Computed values

amorphous In-Ga-O with In:Ga = 1:5, O atom (bonded to 4 Ga; 2.67 Å from the defect) at interstitial H (charge +1; as a hydroxyl; nearest metals Ga at 2.3 Å, Ga at 2.6 Å, Ga at 2.8 Å, Ga at 2.8 Å and Ga at 2.8 Å) by r2SCAN (remark: such values missed their lab check; a learned potential made the glass) → ¹⁷O quadrupolar coupling constant C_Q 2.23 MHz, EFG asymmetry parameter η 0.73
amorphous In-Ga-O with In:Ga = 2:1, O atom (bonded to 3 In and 1 Ga; 3.49 Å from the defect) at an O vacancy holding one H (charge +1; as H on metal; the missing O was bonded to 1 In and 2 Ga; nearest metals Ga at 1.8 Å, Ga at 2.0 Å, In at 2.6 Å, In at 3.3 Å and In at 3.3 Å) by r2SCAN (remark: such values missed their lab check; a learned potential made the glass) → ¹⁷O quadrupolar coupling constant C_Q -3.67 MHz, EFG asymmetry parameter η 0.44
amorphous In-Ga-Zn-O (In:Ga:Zn = 1:4:1), O atom (bonded to 1 In and 2 Ga; 2.84 Å from the defect) at an O vacancy (charge 0; the missing O was bonded to 3 Ga; nearest metals Ga at 1.2 Å, Ga at 1.7 Å, Ga at 3.0 Å, Zn at 3.1 Å and Ga at 3.5 Å) by r2SCAN (remark: such values missed their lab check; a learned potential made the glass) → ¹⁷O quadrupolar coupling constant C_Q 4.81 MHz, EFG asymmetry parameter η 0.17
amorphous In-Ga-Zn-O (In:Ga:Zn = 1:3:6), O atom (bonded to 1 In and 3 Zn; 3.49 Å from the defect) at an O vacancy (charge +2; the missing O was bonded to 4 Zn; nearest metals Zn at 2.1 Å, Zn at 2.6 Å, Zn at 2.8 Å, Zn at 2.9 Å and Ga at 3.5 Å) by LAK on r2SCAN geometries (remark: such values missed their lab check; a learned potential made the glass) → ¹⁷O quadrupolar coupling constant C_Q -1.81 MHz
In2O3 in the amorphous phase, O atom (bonded to 3 In; to 4 In without the defect; 2.56 Å from the defect) at an O vacancy holding one H (charge +1; as H on metal; the missing O was bonded to 4 In; nearest metals In at 2.0 Å, In at 2.1 Å, In at 2.2 Å, In at 2.9 Å and In at 3.5 Å) by r2SCAN (remark: such values missed their lab check; a learned potential made the glass) → ¹⁷O quadrupolar coupling constant C_Q 4.44 MHz, EFG asymmetry parameter η 0.44
amorphous In-Zn-O with In:Zn = 1:5, O atom (of a hydroxyl; neighbours Zn at 1.99 Å (which has 5 O), Zn at 2.03 Å (4 O), In at 2.57 Å (4 O); H at 0.994 Å; 0.99 Å from the defect) at interstitial H (charge -1; as a hydroxyl; nearest metals Zn at 2.4 Å, Zn at 2.4 Å, Zn at 2.7 Å, Zn at 2.7 Å and Zn at 3.0 Å) by HSE06 on r2SCAN geometries (remark: such values missed their lab check; a learned potential made the glass; it may ionize in a larger cell; metals trap two of the electrons, and in HSE06 such forms are almost never as stable as charge +1; includes a lasting rearrangement of the glass; the sign means little, as η is near 1) → ¹⁷O quadrupolar coupling constant C_Q 4.03 MHz, EFG asymmetry parameter η 0.98
amorphous In-Ga-Zn oxide (In:Ga:Zn = 1:1:2), O atom (of a hydroxyl; neighbours Zn at 1.90 Å (which has 4 O), Zn at 2.03 Å (4 O), Zn at 2.19 Å (4 O); H at 1.001 Å; 1.0 Å from the defect) at interstitial H (charge -1; as a hydroxyl; nearest metals Zn at 2.4 Å, Zn at 2.5 Å, Zn at 2.6 Å, Zn at 2.7 Å and In at 2.8 Å) by HSE06 on r2SCAN geometries (remark: such values missed their lab check; a learned potential made the glass; it may ionize in a larger cell; metals trap two of the electrons, and in HSE06 such forms are almost never as stable as charge +1; the sign means little, as η is near 1) → ¹⁷O quadrupolar coupling constant C_Q 4.57 MHz, EFG asymmetry parameter η 0.92
amorphous Ga-Zn oxide (Ga:Zn = 1:1), O atom (bonded to 2 Ga and 1 Zn at 1.81 to 1.94 Å), defect-free, quenched sample 3 by HSE06 on r2SCAN geometries (remark: such values missed their lab check; a learned potential made the glass) → ¹⁷O quadrupolar coupling constant C_Q -4.67 MHz
amorphous In-Zn-O with In:Zn = 2:1, O atom (bonded to 2 In and 2 Zn; 2.68 Å from the defect) at interstitial H (charge +1; as a hydroxyl; nearest metals Zn at 2.4 Å, In at 2.5 Å, In at 2.6 Å, In at 2.7 Å and Zn at 2.8 Å) by r2SCAN (remark: such values missed their lab check; a learned potential made the glass) → ¹⁷O quadrupolar coupling constant C_Q -1.64 MHz, EFG asymmetry parameter η 0.35
amorphous In-Ga-O with In:Ga = 1:1, O atom (bonded to 3 In; 3.03 Å from the defect) at an O vacancy (charge 0; the missing O was bonded to 2 In and 2 Ga; nearest metals In at 2.0 Å, Ga at 2.0 Å, Ga at 2.4 Å, In at 2.9 Å and In at 3.4 Å) by HSE06 on r2SCAN geometries (remark: such values missed their lab check; a learned potential made the glass) → ¹⁷O quadrupolar coupling constant C_Q 4.74 MHz
amorphous Ga-Zn-O with Ga:Zn = 5:1, O atom (bonded to 1 Ga and 2 Zn; to 2 Ga and 1 Zn without the defect; 3.86 Å from the defect) at an O vacancy (charge 0; the missing O was bonded to 2 Ga and 1 Zn; nearest metals Ga at 1.6 Å, Ga at 1.7 Å, Zn at 2.6 Å, Ga at 3.0 Å and Ga at 3.3 Å) by HSE06 on r2SCAN geometries (remark: such values missed their lab check; a learned potential made the glass) → ¹⁷O quadrupolar coupling constant C_Q 4.49 MHz
amorphous InGaZnO4, O atom (bonded to 1 In, 2 Ga and 1 Zn; 2.81 Å from the defect) at an O vacancy holding one H (charge -1; as H on metal; the missing O was bonded to 1 In, 1 Ga and 1 Zn; nearest metals Ga at 1.7 Å, Zn at 1.7 Å, In at 2.4 Å, Ga at 2.6 Å and In at 2.9 Å) by LAK on r2SCAN geometries (remark: such values missed their lab check; a learned potential made the glass; it may ionize in a larger cell; metals trap two of the electrons, and in HSE06 such forms are almost never as stable as charge +1; the sign means little, as η is near 1) → ¹⁷O quadrupolar coupling constant C_Q 3.11 MHz
Ga2O3 in the amorphous phase, O atom (bonded to 3 Ga; 3.95 Å from the defect) at an O vacancy (charge 0; the missing O was bonded to 3 Ga; nearest metals Ga at 1.4 Å, Ga at 1.7 Å, Ga at 2.3 Å, Ga at 3.0 Å and Ga at 3.6 Å) by HSE06 on r2SCAN geometries (remark: such values missed their lab check; a learned potential made the glass) → ¹⁷O quadrupolar coupling constant C_Q 5.60 MHz
amorphous In-Ga-Zn-O (In:Ga:Zn = 4:1:1), O atom (bonded to 3 In; 3.78 Å from the defect) at an O vacancy holding two H (charge +2; as one H on metal and a hydroxyl; the missing O was bonded to 3 In and 1 Zn; nearest metals In at 2.1 Å, In at 2.3 Å, Zn at 2.3 Å, In at 2.6 Å and Ga at 3.3 Å) by HSE06 on r2SCAN geometries (remark: such values missed their lab check; a learned potential made the glass) → ¹⁷O quadrupolar coupling constant C_Q 6.21 MHz
amorphous In-Zn-O with In:Zn = 1:1, O atom (bonded to 1 In and 3 Zn; 3.91 Å from the defect) at an O vacancy holding two H (charge +2; as one H on metal and a hydroxyl; the missing O was bonded to 3 In and 1 Zn; nearest metals Zn at 1.8 Å, In at 2.2 Å, In at 2.3 Å, In at 2.8 Å and In at 3.0 Å) by r2SCAN (remark: such values missed their lab check; a learned potential made the glass) → ¹⁷O quadrupolar coupling constant C_Q -2.79 MHz, EFG asymmetry parameter η 0.59
amorphous In-Ga-Zn-O (In:Ga:Zn = 3:2:1), O atom (bonded to 3 In and 1 Zn; 3.64 Å from the defect) at an O vacancy with one H 2.8 Å away (charge -1; as H on metal; the missing O was bonded to 4 In; the metals nearest to the vacant site are In at 1.7 Å, In at 2.0 Å, In at 2.2 Å, In at 2.4 Å and Ga at 3.4 Å) by LAK on r2SCAN geometries (remark: such values missed their lab check; a learned potential made the glass; it may ionize in a larger cell; metals trap two of the electrons, and in HSE06 such forms are almost never as stable as charge +1) → ¹⁷O quadrupolar coupling constant C_Q 3.01 MHz
amorphous In-Zn-O with In:Zn = 1:3, O atom (bonded to 2 In and 2 Zn; 2.89 Å from the defect) at an O vacancy holding two H (charge 0; as two H on metals; the missing O was bonded to 3 In and 1 Zn; nearest metals In at 1.7 Å, Zn at 2.3 Å, In at 2.4 Å, In at 2.7 Å and In at 3.6 Å) by r2SCAN (remark: such values missed their lab check; a learned potential made the glass) → ¹⁷O quadrupolar coupling constant C_Q 2.70 MHz, EFG asymmetry parameter η 0.21
amorphous In-Ga-O with In:Ga = 1:2, O atom (bonded to 1 In and 3 Ga at 1.92 to 2.23 Å), defect-free, quenched sample 8 by r2SCAN (remark: such values missed their lab check; a learned potential made the glass) → ¹⁷O quadrupolar coupling constant C_Q -2.05 MHz, EFG asymmetry parameter η 0.39
amorphous In-Ga-Zn-O (In:Ga:Zn = 10:1:1), O atom (bonded to 3 In and 1 Zn; to 4 In without the defect; 2.90 Å from the defect) at an O vacancy holding one H (charge -1; as H on metal; the missing O was bonded to 4 In; nearest metals In at 2.0 Å, In at 2.4 Å, Zn at 2.6 Å, In at 2.8 Å and In at 2.8 Å) by r2SCAN (remark: such values missed their lab check; a learned potential made the glass; it may ionize in a larger cell; metals trap two of the electrons, and in HSE06 such forms are almost never as stable as charge +1; includes a lasting rearrangement of the glass) → ¹⁷O quadrupolar coupling constant C_Q 2.63 MHz, EFG asymmetry parameter η 0.78
amorphous Ga-Zn oxide (Ga:Zn = 1:2), O atom (bonded to 2 Ga and 1 Zn; 3.82 Å from the defect) at interstitial H (charge +1; as a hydroxyl; nearest metals Ga at 2.4 Å, Zn at 2.5 Å, Zn at 2.5 Å, Zn at 2.7 Å and Zn at 2.7 Å) by LAK on r2SCAN geometries (remark: such values missed their lab check; a learned potential made the glass; includes a lasting rearrangement of the glass; the sign means little, as η is near 1) → ¹⁷O quadrupolar coupling constant C_Q 3.67 MHz
amorphous In-Ga-Zn-O (In:Ga:Zn = 2:3:1), O atom (bonded to 4 In at 2.14 to 2.36 Å), defect-free, quenched sample 4 by r2SCAN (remark: such values missed their lab check; a learned potential made the glass; the sign means little, as η is near 1) → ¹⁷O quadrupolar coupling constant C_Q 2.51 MHz, EFG asymmetry parameter η 0.95
amorphous In-Ga-Zn-O (In:Ga:Zn = 1:2:1), O atom (bonded to 1 In, 1 Ga and 2 Zn at 1.88 to 2.32 Å) (the lower in coupling of 2 such), defect-free, quenched sample 5 by HSE06 on r2SCAN geometries (remark: such values missed their lab check; a learned potential made the glass) → ¹⁷O quadrupolar coupling constant C_Q -2.85 MHz
amorphous In-Zn-O with In:Zn = 1:2, O atom (bonded to 1 In and 3 Zn; 3.04 Å from the defect) at an O vacancy (charge +2; the missing O was bonded to 1 In and 3 Zn; nearest metals Zn at 2.5 Å, In at 2.8 Å, Zn at 2.9 Å, Zn at 3.0 Å and Zn at 3.1 Å) by HSE06 on r2SCAN geometries (remark: such values missed their lab check; a learned potential made the glass) → ¹⁷O quadrupolar coupling constant C_Q 2.03 MHz
amorphous Ga-Zn-O with Ga:Zn = 1:5, O atom (bonded to 1 Ga and 3 Zn; 2.96 Å from the defect) at an O vacancy with one H 2.1 Å away (charge -1; as H on metal; the missing O was bonded to 1 Ga and 2 Zn; the metals nearest to the vacant site are Ga at 1.4 Å, Zn at 1.7 Å, Zn at 1.7 Å, Zn at 2.9 Å and Ga at 3.2 Å) by LAK on r2SCAN geometries (remark: such values missed their lab check; a learned potential made the glass; metals trap two of the electrons, and in HSE06 such forms are almost never as stable as charge +1) → ¹⁷O quadrupolar coupling constant C_Q 2.56 MHz
amorphous In-Ga-Zn-O (In:Ga:Zn = 2:1:3), O atom (bonded to 3 Zn; 4.00 Å from the defect) at an O vacancy with two H 3.6 and 3.9 Å away (charge +2; as one H on metal and a hydroxyl; the missing O was bonded to 1 In and 3 Zn; the metals nearest to the vacant site are Zn at 1.7 Å, Zn at 2.2 Å, Zn at 2.2 Å, In at 2.5 Å and Zn at 3.0 Å) by r2SCAN (remark: such values missed their lab check; a learned potential made the glass) → ¹⁷O quadrupolar coupling constant C_Q -2.03 MHz, EFG asymmetry parameter η 0.72
amorphous Ga-Zn-O with Ga:Zn = 2:1, O atom (bonded to 3 Ga at 1.83 to 1.98 Å), defect-free, quenched sample 8 by r2SCAN (remark: such values missed their lab check; a learned potential made the glass) → ¹⁷O quadrupolar coupling constant C_Q 4.40 MHz, EFG asymmetry parameter η 0.73